Calculated properties

Calculations on Mg6SiO8 (Fm-3m) with DFT-r2SCAN yield a static dielectric constant κ of 8.3.